monoclinic Fe$_{10}$CoPd [C2/m, No. 12] was studied in HSE12s, where its volume equals 13.8 Å³ per atom.